Computed values

Within r2SCAN meta-GGA, the tetragonal Hf4Rh3Zn(100) surface in I4/mmm (4.6 Å film) is found to have a work function of 3.99 eV. Within DFT-LDA, the (001) surface of FeAuSb4 in P21/c (12.9 Å film) is found to have a work function of 4.41 eV. A film, in (001) orientation, of Ir2RhAl8 (about 11 Å thick (on the ordered crystal's own axes), with Ga for the outermost Al) was studied in HSE06 hybrid DFT (remark: doubtful), where its work function equals 4.54 eV. Within DFT (PBEsol), the monoclinic Pd4AuIn(100) surface in C2/m (16.8 Å film) is found to have a work function of 4.62 eV.